Q: What does DFT-r2SCAN give for the (011) surface of TlLa16Ir15O48 (P-1) (remark: may be polar)?
A: The γ_surf is 1.3 J m⁻².

Experimentally, Fe2O3 (R-3c) has a mean surface energy of 1.357 J/m².
Task: estimate the DFT-r2SCAN result for the (10-1) surface of Fe2O3 (C2/m).
Answer: γ_surf 1.1 J m⁻²

Task: estimate the DFT-r2SCAN result for the (02-21) surface of NaLaTi2O6 (R32).
Answer: γ_surf 1.0 J m⁻²

Q: What does DFT-r2SCAN give for the (100) surface of PbIn16Se7S16 (C2)?
A: The γ_surf is 0.4 J m⁻².

Q: What does DFT-r2SCAN give for the (100) surface of YBiO (P4/nmm)?
A: The γ_surf is 0.5 J m⁻².

Q: What does DFT-r2SCAN give for a (151) slab of orthorhombic NaMoO3 (Cmcm, #63)?
A: The γ_surf is 0.8 J m⁻².

Task: estimate the r2SCAN+D4 result for the (0001) surface of Hf2GeTe2 (P-3c1).
Answer: γ_surf 0.1 J m⁻²

Task: estimate the DFT-r2SCAN result for a (10-2) slab of monoclinic Sr2Sc5O9 (C2/m, #12).
Answer: γ_surf 1.2 J m⁻²

Q: What does r2SCAN+rVV10 give for a (0001) slab of trigonal ZnSnP2 (P-3m1, #164)?
A: The γ_surf is 0.2 J m⁻².

Q: What does optB86b-vdW give for a (001) slab of orthorhombic BeBi (Pmma, #51)?
A: The γ_surf is 0.3 J m⁻².

Q: What does r2SCAN+rVV10 give for a (101) slab of monoclinic ErScNi (Pm, #6) (non-spin-polarized)?
A: The γ_surf is 1.5 J m⁻².

Task: estimate the DFT-r2SCAN result for a (20-1) slab of monoclinic LiAuO2 (C2/m, #12).
Answer: γ_surf 0.5 J m⁻²

Task: estimate the DFT-r2SCAN result for the (10-11) surface of Tl3Sb3O11 (R-3).
Answer: γ_surf 0.8 J m⁻²

As measured, TiO2 (rutile, P42/mnm) has a mean surface energy of 2.2 J/m² (anhydrous surface).
Task: estimate the r2SCAN+rVV10 result for a (001) slab of TiO2(B) (C2/m, #12).
Answer: γ_surf 0.8 J m⁻²

Q: What does DFT-PBEsol give for the (211) surface of Sc6Ta5Re3N16 (Amm2)?
A: The γ_surf is 2.5 J m⁻².

Task: estimate the DFT-r2SCAN result for a (11-1) slab of monoclinic Ti3TaOs5Ge (P2_1/m, #11).
Answer: γ_surf 2.9 J m⁻²

Task: estimate the DFT-r2SCAN result for a (101) slab of triclinic La3Mg4Cd4Hf2Ta3O24 (P1, #1).
Answer: γ_surf 1.3 J m⁻²

Task: estimate the DFT-r2SCAN result for the (20-21) surface of θ-TaN (P-6m2).
Answer: γ_surf 3.2 J m⁻²

Q: What does DFT-r2SCAN give for a (10-16) slab of hexagonal SrCaLaCu2ZnSi3 (P6_3mc, #186)?
A: The γ_surf is 1.0 J m⁻².

Task: estimate the DFT-r2SCAN result for a (10-1) slab of monoclinic InSbO4 (P2/c, #13).
Answer: γ_surf 1.4 J m⁻²

Q: What does DFT-r2SCAN give for the (211) surface of MnGa4 (Im-3m)?
A: The γ_surf is 1.1 J m⁻².

Task: estimate the DFT-PBEsol result for the (100) surface of Ti13Rh4Pt15N6 (Pm-3m).
Answer: γ_surf 2.2 J m⁻²

Task: estimate the DFT-r2SCAN result for a (221) slab of cubic Hf3Pt (Pm-3n, #223).
Answer: γ_surf 1.9 J m⁻²

Task: estimate the DFT-r2SCAN result for a (20-21) slab of hexagonal Al4W3N8 (P6_3/mmc, #194).
Answer: γ_surf 2.1 J m⁻²

Task: estimate the DFT-r2SCAN result for a (20-1) slab of monoclinic Pb2O3 (P2_1/c, #14).
Answer: γ_surf 0.5 J m⁻²

Q: What does DFT-PBEsol give for the (0001) surface of ZnTa3S6 (P63/mcm)?
A: The γ_surf is 0.5 J m⁻².

Q: What does DFT-r2SCAN give for a (100) slab of tetragonal Sc2V3C4 (I4/m, #87)?
A: The γ_surf is 2.2 J m⁻².

Q: What does r2SCAN+rVV10 give for a (211) slab of cubic perovskite RbNbO3?
A: The γ_surf is 0.8 J m⁻².

Q: What does DFT-r2SCAN give for a (310) slab of cubic TcN (Pm-3m, #221)?
A: The γ_surf is 1.9 J m⁻².

Q: What does DFT-r2SCAN give for a (010) slab of orthorhombic Na2GaF5 (Cmcm, #63)?
A: The γ_surf is 0.4 J m⁻².

Q: What does DFT-r2SCAN give for the (0001) surface of hexagonal Li2O2 (P63/mmc)?
A: The γ_surf is 1.0 J m⁻².

Q: What does DFT-r2SCAN give for a (010) slab of monoclinic P2O5 (C2/c, #15)?
A: The γ_surf is 0.7 J m⁻².